Computed values

r2SCAN meta-GGA run on Ti3SiO (Pm-3m, No. 221) finished: E_form = -1.31 eV atom⁻¹
HSE06 hybrid DFT run on KBaBi (P-62m) finished: E_form = -0.80 eV atom⁻¹
DFT (PBEsol) run on ZrHfSi (I4/mmm) finished: E_form = -0.72 eV atom⁻¹
rVV10 run on Ti2Ru (P-3m1, No. 164) (remark: doubtful: it includes the strain energy of another functional's geometry) finished: E_form = -0.46 eV atom⁻¹
r2SCAN meta-GGA run on MnFe4Co2Pt (I4/mmm, No. 139) finished: E_form = -0.14 eV atom⁻¹
DFT (PBEsol) run on Ca3Y (Cmmm, No. 65) finished: E_form = 0.09 eV atom⁻¹
DFT (PBEsol) run on Pb2Sn2HgS5 (Cm, No. 8), Cm order with 50% unlike pairs finished: E_form = -0.42 eV atom⁻¹
HSE06 hybrid DFT run on La2Pd4As3Sb (P-4m2, No. 115) (remark: doubtful: it includes the strain energy of another functional's geometry) finished: E_form = -1.09 eV atom⁻¹
optB88-vdW run on Au3Ga (Immm, No. 71) (remark: doubtful: it includes the strain energy of another functional's geometry) finished: E_form = -0.04 eV atom⁻¹
DFT (PBEsol) run on PtC2O4 (P21/c, No. 14) finished: E_form = -0.84 eV atom⁻¹
DFT (PBEsol) run on Zn2PtO4 (Imma), Imma order with 46% unlike pairs finished: E_form = -0.85 eV atom⁻¹
DFT-LDA run on ZnPbSeTe (P3m1, No. 156) finished: E_form = -0.28 eV atom⁻¹
PBEsol+D3(BJ) run on Ba5As2OTe (P4/mmm, No. 123) (remark: doubtful: it includes the strain energy of another functional's geometry) finished: E_form = -1.52 eV atom⁻¹
r2SCAN meta-GGA run on PbHgTe2 (C2/m) finished: E_form = -0.25 eV atom⁻¹
HSE06 hybrid DFT run on YRu2GeC (Cmcm, No. 63) finished: E_form = -0.62 eV atom⁻¹
DFT-LDA run on Ni2B3 (P63/mmc) finished: E_form = -0.02 eV atom⁻¹